crystal  space group  case  theory  remark  result  experimental value
Sn3Nb2Zr3  P63/mcm, No. 193  neutral tin vacancy, 32-site supercell  PBEsol  -  density of electronic states g(E) within roughly 0.4 eV on either side of the Fermi level 0.736 states/eV per atom  -
ordered LiInS0.5Te1.5  C2, No. 5  bismuth on the tellurium site (site 1 of 2), 1 out of 12  HSE06  doubtful: it includes the strain energy of another functional's geometry  substitution energy 1.76 eV  -
Gd3InO6  Cmc21  neutral Gd interstitial, 40-atom cell, from the pure elements  PET-OMat-S (machine-learned potential)  -  formation enthalpy 1.40 eV  -
CoPd9Cu2  P4/mmm  neutral Pd-on-Cu antisite, 48-atom cell  r²SCAN  not the ground state; doubtful  total spin moment per cell 16.84 μ_B  -
A15 SnMo3  Pm-3n, No. 223  -  r²SCAN  -  lattice parameter a 5.094 Å  a = 5.094 Å (A15)
antiperovskite ZnFe3C  -  neutral iron vacancy, 35-site supercell  r²SCAN  -  average outward relaxation of the first-neighbor shell around the defect -0.225 Å; maximum host-atom displacement 0.226 Å  -
wurtzite CdTe  P63mc  (10-10) surface, 11.9 Å film  r²SCAN  -  electron affinity 3.88 eV  CdTe (cubic, F-43m): electron affinity = 4.28 eV
Zr2Rh2Au  P4/mbm  (100) surface, 3.7 Å film  optB86b-vdW  -  work function φ 4.22 eV  -